First-principles data

r2SCAN+rVV10 run on La3N2 (space group P-3m1) finished: E_exf = 90.3 meV Å⁻², energy per atom required to isolate a layer from the bulk = 216 meV/atom, density of states D(E_F) of the free-standing layer = 0.72 per eV per atom, Φ_monolayer = 3.64 eV, monolayer thickness t (top to bottom atomic plane) = 5.71 Å
DFT-r2SCAN run on boron nitride, vacancy-mediated phosphorus diffusion on the nitrogen sublattice, hexagonal, singly positive (remark: this method missed its lab check) finished: migration barrier in the (0 0 1) plane = 5.20 eV
r2SCAN+U+rVV10 run on monoclinic NaMnCl5 (space group C2/c) finished: μ_Mn = 3.34 Bohr magnetons
DFT-r2SCAN run on SrP3 (space group C2/m), (20-3) surface, ending in SrP5 over SrP finished: outward displacement of the outermost Sr atoms relative to the slab centre = -0.29 Å
r2SCAN with HSE06 band edges run on hexagonal SrCuAs (space group P63/mmc), interstitial hydrogen atom (H_i), under the most favorable growth conditions for the defect finished: E_form (E_F at midgap) = 0.55 eV
r2SCAN+rVV10 with HSE06 band edges run on cubic RbPaS3 (space group Pm-3m), tungsten-for-protactinium substitution (W_Pa) finished: unpaired-spin count for q = +1 = 0.00, unpaired-spin count for q = 0 = 1, unpaired-spin count for q = -1 = 2, unpaired-spin count for q = -2 = 3
DFT-r2SCAN run on monoclinic CuSi2P3 (110) (space group Cc), outermost layer P, subsurface Si and P, from the bulk band edges finished: E_vac − E_VBM = 5.3 eV
DFT-r2SCAN run on wurtzite GaN (space group P63mc), Al on Ga's site next to B on Ga's site finished: E_rel (lowest found at r = 4.5 Å, q = 0, zero at the nearest pair) = -0.06 eV